Computed values

YScInN3 [Imm2], (010) facet, film thickness 4.7 Å by DFT (PBEsol) (remark: doubtful: it includes the strain energy of another functional's geometry) -> surface energy per unit area 1.1 J m⁻²
Zr2AlN MAX phase, (10-10) facet, film thickness 5.6 Å by DFT (PBEsol) -> surface energy per unit area 2.2 J m⁻²
TlBiSeTe [R3m], (11-20) facet, film thickness 6.6 Å by optB88-vdW (remark: doubtful: it includes the strain energy of another functional's geometry) -> surface energy per unit area 0.5 J m⁻²
Fe2PtNi [C2/m], (010) facet, film thickness 4.0 Å by PET-OMat-S (machine-learned potential) -> surface energy per unit area 2.1 J m⁻²